- O(2×1)/W(110) with threefold-hollow adsorption at θ_O = 0.5, surface W atom (bonded to 2 O and 10 W, and to N of the adsorbate; 1.1 Å below the adsorbate-free surface's top heavy atom) beside the adsorbed product of the step NH3 → NH2* + H* (NH3 dissociates at a bond to H), adsorbed at a surface density of 0.88 × 10¹⁴ per cm²: r2SCAN ΔSCF on r2SCAN+rVV10 geometries (remark: its lab check passed, but had no case like this; the product may have lower forms) core-level W 4f7/2 binding energy (from the Fermi level, calibrated to one measured line) 31.83 eV, core-level W 4f7/2 binding-energy shift (relative to the substrate's own line) 0.44 eV, initial-state part of the W 4f7/2 shift (relative to the substrate's own line) 0.50 eV, final-state (screening) part of the W 4f7/2 shift (relative to the substrate's own line) -0.06 eV